* ThTe2Se (P2_1/m, #11): HSEsol computed least direct gap 1.10 eV, density 7.28 g/cm³
* LaPt2B2C (I4/mmm), (112) surface: r²SCAN work function 3.73 eV
* PaB12 (Fm-3m): GGA-PBE net moment 0.00 μB per atom
* calcium iron oxide Ca3Fe2O5 (C2, #5): r2SCAN+U (remark: the magnetic order is undecided) largest atomic moment 3.44 μB, magnetisation 0.00 T, lead of parallel spins over the best other order -6 meV per magnetic atom
* Lu-Zr-Ni compound LuZrNi4 (F-43m, #216): r²SCAN volume 14.0 Å³ per atom
* W2Ni2BeSi (Cmcm): r²SCAN density 12.47 g/cm³, energy above competing phases -56 meV/atom, cohesive energy 6.02 eV/atom, states at Fermi level 0.40 per eV per atom
* sodium lithium vanadium chloride NaLiV2Cl6 (P312, #149): r2SCAN+U density 2.69 g/cm³
* H30Si14C6O25 (P321, #150): r2SCAN+rVV10 net moment 0.00 μB per atom
* C6H16NBr (P2_1, #4): diffusion Monte Carlo on cohesion (with LDA's fixed nodes) cohesive energy by diffusion Monte Carlo 4.02 eV per atom
* HgFeO2 (P21/c): r2SCAN+U net moment 0.00 μB per atom
* Ga4BiSb3 (I-42m): GGA-PBE volume 30.8 Å³ per atom
* cerium gadolinium arsenide CeGd2As3 (P-3m1, #164): r²SCAN volume 26.3 Å³ per atom
* Lu-Pt-Al compound Lu4Pt7Al6 (Im-3m, #229): GGA-PBE net moment 0.00 μB per atom
* ZrBe2 (P6/mmm): r²SCAN net moment 0.00 μB per atom
* thallium aluminum oxide TlAlO2 (P2_13, #198): r²SCAN electronic permittivity by r2SCAN 4.77
* KRuO4 (I41/a): r2SCAN+rVV10 density 3.49 g/cm³, energy above competing phases -9 meV/atom, cohesive energy 4.41 eV/atom [measured: density 3.32 g/cm³]
* sodium palladium selenide Na4PdSe3 (Immm, #71): optB86b-vdW volume 22.8 Å³ per atom
* praseodymium beryllium silicide PrBeSi (P6_3/mmc, #194): GGA-PBE energy of formation -0.57 eV per atom
* sodium titanium oxide Na2TiO3 (C2/c, #15): r²SCAN computed least direct gap 4.25 eV
* lithium europium rhodium nitride LiEu2RhN2 (Pmmm, #47): r²SCAN volume 17.0 Å³ per atom
* barium cerium thorium oxide BaCe2ThO6 (P-3m1, #164): r2SCAN+U energy of formation -3.74 eV per atom
* ThGeSi (P-6m2): r²SCAN volume 21.6 Å³ per atom
* Y-Co-Ni compound YCoNi4 (Pmc2_1, #26), double counting: fixed, kelvin: 600: PBEsol+DMFT at 600 K with a fixed double counting magnetic ions' share of the states at the poorer edge of the gap by DMFT, taken as 0 if there is no gap or a wide band sets it 0.0 %
* lithium chromium fluoride Li4Cr3F12 (P-1, #2): r2SCAN+U volume 10.2 Å³ per atom